{"formula": "amorphous In-Zn oxide (In:Zn = 2:1)", "case": "O atom (neighbours Zn at 2.17 Å (which has 5 O), In at 2.27 Å (5 O), In at 2.28 Å (5 O), In at 2.30 Å (5 O), In at 2.31 Å (6 O); 2.33 Å from the defect) at an O vacancy (charge 0; the missing O was bonded to 3 In; nearest metals In at 1.7 Å, In at 2.3 Å, In at 2.5 Å, In at 3.0 Å and In at 3.2 Å)", "xc": "r²SCAN", "remark": "such values missed their lab check; a learned potential made the glass; the structure isn't a minimum in HSE06", "¹⁷O NMR quadrupolar coupling parameter C_Q [MHz]": 1.80, "EFG asymmetry parameter η": 0.85}
{"formula": "amorphous In-Ga-Zn-O (In:Ga:Zn = 1:4:1)", "case": "O atom (bonded to 2 Ga and 1 Zn; 3.07 Å from the defect) at an O vacancy (charge +2; the missing O was bonded to 1 In, 2 Ga and 1 Zn; nearest metals In at 2.4 Å, Ga at 2.5 Å, Zn at 2.7 Å, Ga at 2.8 Å and Zn at 3.2 Å)", "xc": "LAK on r2SCAN geometries", "remark": "such values missed their lab check; a learned potential made the glass; includes a lasting rearrangement of the glass", "¹⁷O NMR quadrupolar coupling parameter C_Q [MHz]": 4.33}
{"formula": "amorphous In-Ga-Zn-O (In:Ga:Zn = 2:3:1)", "case": "O atom (bonded to 2 In and 2 Ga; to 1 In and 2 Ga without the defect; 3.37 Å from the defect) at an O vacancy (charge +2; the missing O was bonded to 1 In and 2 Ga; nearest metals Ga at 1.9 Å, In at 2.0 Å, Ga at 2.2 Å, In at 2.9 Å and Ga at 3.6 Å)", "xc": "LAK on r2SCAN geometries", "remark": "such values missed their lab check; a learned potential made the glass; includes a lasting rearrangement of the glass", "¹⁷O NMR quadrupolar coupling parameter C_Q [MHz]": -2.56}
{"formula": "amorphous In-Ga oxide (In:Ga = 1:5)", "case": "O atom (bonded to 3 Ga; 3.46 Å from the defect) at interstitial H (charge +1; as a hydroxyl; nearest metals Ga at 2.5 Å, Ga at 2.6 Å, In at 2.8 Å, Ga at 2.8 Å and In at 2.9 Å)", "xc": "HSE06 on r2SCAN geometries", "remark": "such values missed their lab check; a learned potential made the glass", "¹⁷O NMR quadrupolar coupling parameter C_Q [MHz]": 4.28}
{"formula": "amorphous In-Ga-Zn-O (In:Ga:Zn = 1:3:2)", "case": "O atom (bonded to 2 In, 1 Ga and 1 Zn; 3.42 Å from the defect) at an O vacancy with one H 3.8 Å away (charge -1; as H on metal; the missing O was bonded to 3 Ga; the metals nearest to the vacant site are Ga at 1.4 Å, In at 2.1 Å, Zn at 2.4 Å, Ga at 3.3 Å and Ga at 3.4 Å)", "xc": "r²SCAN", "remark": "such values missed their lab check; a learned potential made the glass; metals trap two of the electrons, and in HSE06 such forms are almost never as stable as charge +1", "¹⁷O NMR quadrupolar coupling parameter C_Q [MHz]": -2.02, "EFG asymmetry parameter η": 0.68}
{"formula": "In-Zn-O in the amorphous phase (In:Zn at. ratio 5:1)", "case": "O atom (bonded to 4 In; 2.67 Å from the defect) at an O vacancy (charge 0; the missing O was bonded to 3 In; nearest metals In at 2.3 Å, In at 2.3 Å, In at 2.4 Å, In at 2.8 Å and In at 3.2 Å)", "xc": "LAK on r2SCAN geometries", "remark": "such values missed their lab check; a learned potential made the glass", "¹⁷O NMR quadrupolar coupling parameter C_Q [MHz]": 3.33}
{"formula": "amorphous Ga-Zn oxide (Ga:Zn = 1:1)", "case": "O atom (bonded to 2 Ga and 1 Zn; 2.73 Å from the defect) at interstitial H (charge -1; as H on metal; nearest metals Zn at 1.7 Å, Zn at 1.8 Å, Ga at 3.0 Å, Ga at 3.1 Å and Ga at 3.1 Å)", "xc": "HSE06 on r2SCAN geometries", "remark": "such values missed their lab check; a learned potential made the glass; usually not the lowest form at this charge", "¹⁷O NMR quadrupolar coupling parameter C_Q [MHz]": -4.86}
{"formula": "amorphous In-Ga-Zn oxide (In:Ga:Zn = 3:2:1)", "case": "O atom (bonded to 2 In and 1 Ga; 3.35 Å from the defect) at an O vacancy holding one H (charge +1; as H on metal; the missing O was bonded to 1 In and 2 Ga; nearest metals Ga at 1.7 Å, Ga at 2.1 Å, In at 2.5 Å, Ga at 3.0 Å and Zn at 3.6 Å)", "xc": "LAK on r2SCAN geometries", "remark": "such values missed their lab check; a learned potential made the glass", "¹⁷O NMR quadrupolar coupling parameter C_Q [MHz]": 5.33}
{"formula": "In-Zn-O in the amorphous phase (In:Zn at. ratio 1:2)", "case": "O atom (bonded to 3 In and 1 Zn; 3.20 Å from the defect) at an O vacancy (charge +2; the missing O was bonded to 1 In and 3 Zn; nearest metals Zn at 1.6 Å, Zn at 2.2 Å, Zn at 2.2 Å, In at 3.2 Å and In at 3.3 Å)", "xc": "LAK on r2SCAN geometries", "remark": "such values missed their lab check; a learned potential made the glass; includes a lasting rearrangement of the glass", "¹⁷O NMR quadrupolar coupling parameter C_Q [MHz]": 2.51}
{"formula": "amorphous InGaZnO4 (cooled at 270 K/ps)", "case": "O atom (bonded to 2 In, 1 Ga and 1 Zn; 3.46 Å from the defect) at interstitial H (charge -1; as a hydroxyl; nearest metals In at 2.4 Å, In at 2.6 Å, Zn at 2.6 Å, Zn at 2.8 Å and Ga at 2.9 Å)", "xc": "HSE06 on r2SCAN geometries", "remark": "such values missed their lab check; a learned potential made the glass; it may ionize in a larger cell; metals trap two of the electrons, and in HSE06 such forms are almost never as stable as charge +1; includes a lasting rearrangement of the glass; the sign means little, as η is near 1", "¹⁷O NMR quadrupolar coupling parameter C_Q [MHz]": -3.14}
{"formula": "In-Ga-O in the amorphous phase (In:Ga at. ratio 2:1)", "case": "O atom (bonded to 4 In at 2.09 to 2.32 Å), defect-free, melt-quenched sample 5", "xc": "HSE06 on r2SCAN geometries", "remark": "such values missed their lab check; a learned potential made the glass; the sign means little, as η is near 1", "¹⁷O NMR quadrupolar coupling parameter C_Q [MHz]": 1.42}
{"formula": "amorphous In-Ga-Zn-O (In:Ga:Zn = 1:2:1)", "case": "O atom (bonded to 2 Ga and 1 Zn; 3.48 Å from the defect) at an O vacancy holding two H (charge 0; as two H on metals; the missing O was bonded to 2 In, 1 Ga and 1 Zn; nearest metals Zn at 2.1 Å, In at 2.2 Å, Ga at 2.3 Å, In at 2.4 Å and In at 3.3 Å)", "xc": "HSE06 on r2SCAN geometries", "remark": "such values missed their lab check; a learned potential made the glass", "¹⁷O NMR quadrupolar coupling parameter C_Q [MHz]": 5.11}